Calculated properties

Q: What does r²SCAN+rVV10//rev-vdW-DF2 give for *SiF₂CH₃ → *SiFCH₃ + *F over Ru(0001) (remark: the same calculation in rev-vdW-DF2 missed its lab check)?
A: The activation energy from the adsorbed reactant is 1.08 eV.

Task: estimate the rev-vdW-DF2 result for the reaction MoO2(CH3C(O)CHC(CH2)O)(acac)* → MoO2(acac)* + CH3C(O)CHC(CH2)O* on Mo(321) (acac: acetylacetonate) (remark: this method missed its lab check; the barrier may be far too high, as the path may not begin at the reactant's lowest pose; an earlier saddle may be higher).
Answer: activation energy from the adsorbed reactant 0.74 eV